With r²SCAN, we obtain for Pd₇Sr₂ (R3̄m, #166) an electrons per atom (filled shells, Pd 4d) of 9.4 and a band centre from the Fermi level (filled shells, Pd 4d) of -2.44 eV. Calculations on Al₃Co₂La (Cmcm, #63) with r²SCAN yield a mean Bader basin volume (La) of 23.2 Å³, a mean Bader basin volume (Co) of 22.7 Å³ and a mean Bader basin volume (Al) of 11.1 Å³. Calculations on InTaVO6 (C2/c) with r2SCAN+U yield a bulk over shear modulus of 2.22, a longitudinal sound speed of 6.39 km/s, a transverse sound speed of 3.39 km/s, a mean sound speed of 3.79 km/s, a Debye temperature of 500 K and a minimum lattice thermal conductivity of 1.4 W/(m K). Calculations on Hg₂K₃SbO₆ (C2/m, #12) with r²SCAN yield a nearest neighbours (Sb–O) of 1.94 Å, a nearest neighbours (Hg–O) of 2.08 Å and a nearest neighbours (K–O) of 2.60 Å. With r²SCAN, we obtain for InNi₂Ca (Pmma, #51) a reflectance (450 nm) of 50 %, a reflectance (550 nm) of 57 %, a reflectance (633 nm) of 60 % and a reflectance (650 nm) of 60 %. Calculations on CsK2MgF5 (Immm) with r²SCAN yield a r2SCAN gap without the coupling of 6.94 eV. With r2SCAN+rVV10, we obtain for PtAgTe₄ (P2/m, #10) an electrons per atom (filled shells, Ag 4d) of 9.8, a band centre from the Fermi level (filled shells, Ag 4d) of -4.94 eV, an electrons per atom (filled shells, Pt 5d) of 8.9, a band centre from the Fermi level (filled shells, Pt 5d) of -4.13 eV, an electrons per atom (filled shells, Te 5s) of 1.9 and a band centre from the Fermi level (filled shells, Te 5s) of -11.67 eV. With r²SCAN, we obtain for Ir₅TiSc₂B₂ (P4/mbm, #127) an interband ε2 (0.5 eV) of 20, an interband ε2 (0.75 eV) of 14, an interband ε2 (1 eV) of 14, an interband ε2 (1.25 eV) of 19, an interband ε2 (1.5 eV) of 18 and an interband ε2 (2 eV) of 22.